At the PBEsol (partly with r2SCAN force constants) + T-matrix and Boltzmann transport level, As_O in MgO (charge state -1, free-carrier scattering neglected, defect concentration 1 × 10²⁰ cm⁻³) (remark: the same calculation in r2SCAN missed its lab check on dopants that give free carriers; the defect's scattering is probably a little low) shows a lattice thermal conductivity reduction at 300 K of 35 % and an extra thermal resistivity at T = 300 K of 10 m K/kW.

At the HSE06 (partly with r2SCAN force constants) + T-matrix and Boltzmann transport level, a vacancy on the C sublattice of 3C-SiC (charge state +2, free-carrier scattering neglected, defect concentration 1 × 10²⁰ cm⁻³) (remark: the same calculation in r2SCAN missed its lab check on dopants that give free carriers; the defect's scattering is probably a little low; may not be converged in the phonon mesh; from a small supercell, whose images affect the defect strongly; a lower structure may have been missed; this charge state may not be the stable one) shows a lattice thermal conductivity reduction at 300 K of 57 % and an extra thermal resistivity at T = 300 K of 2.4 m K/kW.

At the PBEsol (partly with r2SCAN force constants) + T-matrix and Boltzmann transport level, F on O's site in rutile GeO2 (P42/mnm) (charge +1, no free-carrier scattering, 1e20 defects/cm³, averaged over directions) (remark: the same calculation in r2SCAN missed its lab check on dopants that give free carriers; the defect's scattering is probably a little low) shows a lattice thermal conductivity reduction at 300 K of 8.8 % and an extra thermal resistivity at T = 300 K of 2.2 m K/kW.

At the PBEsol (partly with r2SCAN force constants) + T-matrix and Boltzmann transport level, Se_O in ZnO (neutral defects, 1 × 10²⁰ cm⁻³, directionally averaged) (remark: the same calculation in r2SCAN missed its lab check) shows a lattice thermal conductivity reduction at 300 K of 35 % and an extra thermal resistivity at T = 300 K of 12 m K/kW.

At the PBEsol (partly with r2SCAN force constants) + T-matrix and Boltzmann transport level, Ir on C's site in C (Fd-3m) (charge +1, no free-carrier scattering, 1e20 defects/cm³) (remark: the same calculation in r2SCAN missed its lab check on dopants that give free carriers; from a small supercell, whose images affect the defect strongly) shows a lattice thermal conductivity reduction at 300 K of 79 % and an extra thermal resistivity at T = 300 K of 1.7 m K/kW.

According to HSE06 (partly with r2SCAN force constants) + T-matrix and Boltzmann transport, Bi at the Al position in w-aluminum nitride (neutral, 1e20 defects/cm³, averaged over directions) (remark: the same calculation in r2SCAN missed its lab check) has a lattice thermal conductivity reduction at 300 K of 72 % and an extra thermal resistivity at T = 300 K of 7.6 m K/kW.

According to PBEsol (partly with r2SCAN force constants) + T-matrix and Boltzmann transport, a vacancy on the Ga sublattice of GaAs (charge state -3, free-carrier scattering neglected, defect concentration 1 × 10²⁰ cm⁻³) (remark: the same calculation in r2SCAN missed its lab check on dopants that give free carriers; the defect's scattering is probably a little low; the change in the bonds probably reaches beyond the atoms calculated; from a small supercell, whose images affect the defect strongly; a lower structure may have been missed; this charge state may not be the stable one) has a lattice thermal conductivity reduction at 300 K of 57 % and an extra thermal resistivity at T = 300 K of 36 m K/kW.

According to r2SCAN + T-matrix and Boltzmann transport, a vacancy on the O sublattice of monoclinic Ga2O3 (O site with CN = 4, charge q = 0, n_def = 1×10²⁰ cm⁻³, directional average) (remark: this method missed its lab check; probably a little high, from the phonon mesh; a lower structure may have been missed; this charge state may not be the stable one) has a lattice thermal conductivity reduction at 300 K of 19 % and an extra thermal resistivity at T = 300 K of 12 m K/kW.

According to HSE06 (partly with r2SCAN force constants) + T-matrix and Boltzmann transport, Co on B's site in cubic BAs (F-43m) (charge -1, 3 unpaired electrons, no free-carrier scattering, 1e20 defects/cm³) (remark: the same calculation in r2SCAN missed its lab check on dopants that give free carriers; leaves out scattering by the defect's spin or reorientation; from a small supercell, whose images affect the defect strongly) has a lattice thermal conductivity reduction at 300 K of 90 % and an extra thermal resistivity at T = 300 K of 5.7 m K/kW.

According to PBEsol (partly with r2SCAN force constants) + T-matrix and Boltzmann transport, C_Si in β-Si3N4 (neutral defects, 1 × 10²⁰ cm⁻³, directionally averaged) (remark: the same calculation in r2SCAN missed its lab check; this method makes the pure crystal's conductivity far too high; a defect's relative effect may be much too large) has a lattice thermal conductivity reduction at 300 K of 22 %.

At the PBEsol (partly with r2SCAN force constants) + T-matrix and Boltzmann transport level, Sn on P's site in zinc-blende InP (F-43m) (charge -1, no free-carrier scattering, 1e20 defects/cm³) (remark: the same calculation in r2SCAN missed its lab check on dopants that give free carriers; the defect's scattering is probably a little low) shows a lattice thermal conductivity reduction at 300 K of 59 % and an extra thermal resistivity at T = 300 K of 28 m K/kW.

At the HSE06 (partly with r2SCAN force constants) + T-matrix and Boltzmann transport level, F_N in BN (No. 216) (neutral, defect concentration 1 × 10²⁰ cm⁻³) (remark: the same calculation in r2SCAN missed its lab check; from a small supercell, whose images affect the defect strongly; rough, as a distortion around the defect is nearly unstable) shows a lattice thermal conductivity reduction at 300 K of 63 % and an extra thermal resistivity at T = 300 K of 1.8 m K/kW.

According to HSE06 (partly with r2SCAN force constants) + T-matrix and Boltzmann transport, Mo on Ge's site in diamond-cubic Ge (Fd-3m) (neutral, 2 unpaired electrons, 1e20 defects/cm³) (remark: the same calculation in r2SCAN missed its lab check; leaves out scattering by the defect's spin or reorientation; from a small supercell, whose images affect the defect strongly) has a lattice thermal conductivity reduction at 300 K of 35 % and an extra thermal resistivity at T = 300 K of 8.2 m K/kW.

According to HSE06 (partly with r2SCAN force constants) + T-matrix and Boltzmann transport, Sb_B in zinc blende BP (No. 216) (neutral, defect concentration 1 × 10²⁰ cm⁻³) (remark: the same calculation in r2SCAN missed its lab check; rough, as its electronic state depends on the k-points) has a lattice thermal conductivity reduction at 300 K of 75 % and an extra thermal resistivity at T = 300 K of 5.6 m K/kW.

At the PBEsol (partly with r2SCAN force constants) + T-matrix and Boltzmann transport level, W_Al in AlAs (charge state +1, 2 unpaired electrons, free-carrier scattering neglected, defect concentration 1 × 10²⁰ cm⁻³) (remark: the same calculation in r2SCAN missed its lab check on dopants that give free carriers; the defect's scattering is probably a little low; leaves out scattering by the defect's spin or reorientation) shows a lattice thermal conductivity reduction at 300 K of 65 % and an extra thermal resistivity at T = 300 K of 27 m K/kW.

According to PBEsol (partly with r2SCAN force constants) + T-matrix and Boltzmann transport, interstitial Au in diamond cubic Si (Fd-3m) (charge +1, no free-carrier scattering, 1e20 defects/cm³) (remark: the same calculation in r2SCAN missed its lab check on dopants that give free carriers; from a small supercell, whose images affect the defect strongly; rough, as an atom is too loosely held to be harmonic) has a lattice thermal conductivity reduction at 300 K of 67 % and an extra thermal resistivity at T = 300 K of 15 m K/kW.

At the HSE06 (partly with r2SCAN force constants) + T-matrix and Boltzmann transport level, Ca_In in bixbyite In2O3 (C2 site of the In sublattice, net charge -1, 1x10^20 defects per cm^3, ignoring scattering by free electrons and holes) (remark: the same calculation in r2SCAN missed its lab check on dopants that give free carriers; the defect's scattering is probably a little low) shows a lattice thermal conductivity reduction at 300 K of 3.9 % and an extra thermal resistivity at T = 300 K of 3.2 m K/kW.

According to HSE06 (partly with r2SCAN force constants) + T-matrix and Boltzmann transport, Ti_In in GaInZnO4 (No. 160) (ordered structure, charge state +1, phonon-carrier scattering neglected, defect concentration 1×10²⁰ cm⁻³, directionally averaged) (remark: the same calculation in r2SCAN missed its lab check on dopants that give free carriers; the defect's scattering is probably a little low; the change in the bonds probably reaches beyond the atoms calculated; the real, disordered material conducts heat much less well; probably a little high, from the phonon mesh) has a lattice thermal conductivity reduction at 300 K of 12 % and an extra thermal resistivity at T = 300 K of 5.2 m K/kW.

According to HSE06 (partly with r2SCAN force constants) + T-matrix and Boltzmann transport, In_Al in sapphire (Al2O3) (neutral defects, 1 × 10²⁰ cm⁻³, directionally averaged) (remark: the same calculation in r2SCAN missed its lab check) has a lattice thermal conductivity reduction at 300 K of 25 % and an extra thermal resistivity at T = 300 K of 9.1 m K/kW.

At the PBEsol (partly with r2SCAN force constants) + T-matrix and Boltzmann transport level, Ru_Ga in GaN (q = +1, defect density 1×10²⁰ cm⁻³, without phonon-carrier scattering, orientational average) (remark: the same calculation in r2SCAN missed its lab check on dopants that give free carriers; the defect's scattering is probably a little low; from a small supercell, whose images affect the defect strongly) shows a lattice thermal conductivity reduction at 300 K of 41 % and an extra thermal resistivity at T = 300 K of 3.1 m K/kW.

According to r2SCAN + T-matrix and Boltzmann transport, Ge_In in InN (q = +1, defect density 1×10²⁰ cm⁻³, without phonon-carrier scattering, orientational average) (remark: this method missed its lab check on dopants that give free carriers; the defect's scattering is probably a little low) has a lattice thermal conductivity reduction at 300 K of 41 % and an extra thermal resistivity at T = 300 K of 6.0 m K/kW.

According to r2SCAN + T-matrix and Boltzmann transport, a vacancy on the Sb sublattice of AlSb (charge state +3, free-carrier scattering neglected, defect concentration 1 × 10²⁰ cm⁻³) (remark: this method missed its lab check on dopants that give free carriers; the defect's scattering is probably a little low; a lower structure may have been missed; this charge state may not be the stable one) has a lattice thermal conductivity reduction at 300 K of 79 % and an extra thermal resistivity at T = 300 K of 62 m K/kW.

At the r2SCAN + T-matrix and Boltzmann transport level, C_Ga in GaSb (charge state +1, free-carrier scattering neglected, defect concentration 1 × 10²⁰ cm⁻³) (remark: this method missed its lab check on dopants that give free carriers; the defect's scattering is probably a little low) shows a lattice thermal conductivity reduction at 300 K of 29 % and an extra thermal resistivity at T = 300 K of 11 m K/kW.

According to HSE06 (partly with r2SCAN force constants) + T-matrix and Boltzmann transport, F_P in GaP (neutral, off-site F, vacancy–interstitial-like, defect concentration 1×10²⁰ cm⁻³) (remark: the same calculation in r2SCAN missed its lab check) has a lattice thermal conductivity reduction at 300 K of 70 % and an extra thermal resistivity at T = 300 K of 21 m K/kW.

At the PBEsol (partly with r2SCAN force constants) + T-matrix and Boltzmann transport level, F_i in zinc blende Ge0.5Si0.5 (modeled as ordered, q = -1 defects at 1E20/cm³, no phonon scattering by electrons or holes) (remark: the same calculation in r2SCAN missed its lab check on dopants that give free carriers; the real, disordered material conducts heat much less well) shows a lattice thermal conductivity reduction at 300 K of 33 % and an extra thermal resistivity at T = 300 K of 4.4 m K/kW.

According to r2SCAN + T-matrix and Boltzmann transport, As_O in bromellite (BeO) (q = -1, defect density 1×10²⁰ cm⁻³, without phonon-carrier scattering, orientational average) (remark: this method missed its lab check on dopants that give free carriers; the defect's scattering is probably a little low; the change in the bonds probably reaches beyond the atoms calculated) has a lattice thermal conductivity reduction at 300 K of 62 % and an extra thermal resistivity at T = 300 K of 4.7 m K/kW.

At the HSE06 (partly with r2SCAN force constants) + T-matrix and Boltzmann transport level, Si_In in InAs (charge state +1, free-carrier scattering neglected, defect concentration 1 × 10²⁰ cm⁻³) (remark: the same calculation in r2SCAN missed its lab check on dopants that give free carriers; the defect's scattering is probably a little low) shows a lattice thermal conductivity reduction at 300 K of 29 % and an extra thermal resistivity at T = 300 K of 15 m K/kW.